Calculated properties

P21/m Nb2Se3 (10-1) grown on Pmmn copper monotelluride (001)
functional: r2SCAN+rVV10
work of separation: 0.318 J m⁻²
shortest nearest-neighbour distance across the interface: 3.56 Å
contact potential across the interface: 0.164 eV

Im-3m Na(110) on P-3m1 ZrTe2(0001)
functional: r2SCAN+rVV10
work of separation: 1.04 J m⁻²
shortest nearest-neighbour distance across the interface: 3.00 Å
contact potential across the interface: -2.07 eV

Fd-3m HfMo2 (100) grown on P-3m1 Sb2Te (0001)
functional: r2SCAN+rVV10
work of separation: 3.03 J m⁻²
shortest nearest-neighbour distance across the interface: 2.81 Å
contact potential across the interface: -0.582 eV

Fm-3m lutetium nitride (100) grown on P63mc zinc oxide (10-10)
functional: r2SCAN+rVV10
work of separation: 1.74 J m⁻²
shortest nearest-neighbour distance across the interface: 2.07 Å
interface dipole potential: -1.05 eV

Fm-3m gold (111) grown on P3121 barium zincate (0001)
functional: r2SCAN+rVV10
remark: this method failed a lab check: work of separation
work of separation: 1.21 J m⁻²

P31c Si3N4(10-10) on P-4m2 AlGaAs2(112) [zincblende (110)], fit 3
functional: r2SCAN+rVV10
work of separation: 1.24 J m⁻²
shortest nearest-neighbour distance across the interface: 1.81 Å
interface dipole potential: -0.739 eV

Fm-3m titanium carbide (100) grown on Cmcm CaTi2O4 (001)
functional: r2SCAN+rVV10
work of separation: 2.03 J m⁻²
shortest nearest-neighbour distance across the interface: 2.06 Å
contact potential across the interface: 1.69 eV

Fm-3m LaBi(100) on Fm-3m LuN(100), fit 2
functional: r2SCAN+rVV10
remark: this method failed a lab check: work of separation
work of separation: 0.711 J m⁻²

NbIrTe4 in bilayer form
functional: r2SCAN+rVV10
remark: this method failed a lab check: work of separation
work of separation: 0.363 J m⁻²

Pm-3m SrZrO3(100) on P-3m1 TiS2(0001)
functional: r2SCAN+rVV10
work of separation: 0.549 J m⁻²
shortest nearest-neighbour distance across the interface: 2.88 Å
interface dipole potential: -0.679 eV

Pm-3m NbRh3(100) on I4/mmm Ba3In2O6(001)
functional: r2SCAN+rVV10
remark: this method failed a lab check: work of separation
work of separation: 1.84 J m⁻²

Pa-3 ruthenium ditelluride (110) grown on P-43m copper niobium sulfide (110)
functional: r2SCAN+rVV10
work of separation: 0.802 J m⁻²
shortest nearest-neighbour distance across the interface: 2.32 Å
interface dipole potential: -0.205 eV